DFT results

LaPd2Sn (Pnma)
functional: r2SCAN meta-GGA
interband ε_2 at 3 eV: 12
interband ε_2 at 5 eV: 7.7

MgRhGe (I4/mmm)
functional: r2SCAN meta-GGA
interband ε_2 at 0.5 eV: 28
interband ε_2 at 0.75 eV: 21
interband ε_2 at 1 eV: 11
interband ε_2 at 1.25 eV: 14
interband ε_2 at 1.5 eV: 17
interband ε_2 at 2 eV: 17

SrLa2B18 (P4/mmm)
functional: r2SCAN meta-GGA
interband ε_2 at 3 eV: 5.4
interband ε_2 at 5 eV: 8.7

Y2AgGa3 (Fmmm)
functional: r2SCAN meta-GGA
interband ε_2 at 0.5 eV: 58
interband ε_2 at 0.75 eV: 22
interband ε_2 at 1 eV: 21
interband ε_2 at 1.25 eV: 18
interband ε_2 at 1.5 eV: 20
interband ε_2 at 2 eV: 13

Ag4Zn (Immm)
functional: r2SCAN meta-GGA
interband ε_2 at 3 eV: 3.0
interband ε_2 at 5 eV: 3.7

Mg3Zr2In3 (Pmmm)
functional: r2SCAN meta-GGA
interband ε_2 at 3 eV: 14
interband ε_2 at 5 eV: 12

VNi3Al2 (P4/mmm)
functional: r2SCAN meta-GGA
interband ε_2 at 3 eV: 14
interband ε_2 at 5 eV: 10

VW (Pm-3m)
functional: r2SCAN meta-GGA
interband ε_2 at 0.5 eV: 25
interband ε_2 at 0.75 eV: 23
interband ε_2 at 1 eV: 25
interband ε_2 at 1.25 eV: 23
interband ε_2 at 1.5 eV: 25
interband ε_2 at 2 eV: 25

Ti6FeRu5 (Immm)
functional: r2SCAN meta-GGA
interband ε_2 at 0.5 eV: 16
interband ε_2 at 0.75 eV: 16
interband ε_2 at 1 eV: 15
interband ε_2 at 1.25 eV: 16
interband ε_2 at 1.5 eV: 21
interband ε_2 at 2 eV: 35

Zr5TaGe4 (P4/m)
functional: r2SCAN meta-GGA
interband ε_2 at 0.5 eV: 44
interband ε_2 at 0.75 eV: 30
interband ε_2 at 1 eV: 26
interband ε_2 at 1.25 eV: 23
interband ε_2 at 1.5 eV: 21
interband ε_2 at 2 eV: 17

Mg2HfNbN4 (P2/m)
functional: r2SCAN meta-GGA
interband ε_2 at 3 eV: 7.7
interband ε_2 at 5 eV: 3.5

Sr2PdGa4Ge3 (P-4m2)
functional: r2SCAN meta-GGA
interband ε_2 at 0.5 eV: 88
interband ε_2 at 0.75 eV: 34
interband ε_2 at 1 eV: 28
interband ε_2 at 1.25 eV: 32
interband ε_2 at 1.5 eV: 24
interband ε_2 at 2 eV: 25